Computed values

- Hf4ZrN4 (space group I4/m): r²SCAN optical dielectric constant (real part, 633 nm) -3.4, imaginary part of the relative permittivity at 633 nm 21
- monoclinic N2PRb (space group #15): r²SCAN computed direct band gap 3.88 eV
- orthorhombic FNbO4Zr (space group #17): r²SCAN m_h* along b 1.4 m0, a-axis hole effective mass 1.7 m0, hole effective mass along [001] 6.7 m0
- cubic cesium strontium mercury fluoride (Cs4SrHg3F12) (space group #229): r²SCAN shortest Hg–F bond length 2.27 Å, shortest Sr–F bond length 2.36 Å, shortest Cs–F bond length 3.27 Å